Task: estimate the ωB97X-D3(BJ) result for the gas-phase TS connecting WOF4 + (CH3)3CNH2 with WO((CH3)3CNH)F3 + HF by protolysis (singlet pathway).
Answer: length of the forming H–F bond 0.94 angstrom and Mayer bond index for the forming H-F bond 0.91

Q: What does ωB97X-D3(BJ) give for the RC for the gas-phase protolysis MoO2F2 + (CH3)2NNH2 → MoO2(CH3N(CH3)NH)F + HF (singlet spin state)?
A: The r_H–F (bond formed during the reaction) is 2.08 angstrom and the Mayer bond order of the H–F bond formed in the reaction is 0.03.

Task: estimate the ωB97X-D3(BJ) result for the MoF5·HN(CH3)2 adduct preceding gas-phase protolysis to Mo(N(CH3)2)F4 and HF (doublet state).
Answer: r_H–F (bond formed during the reaction) 2.30 angstrom and Mayer bond order of the H–F bond formed in the reaction 0.00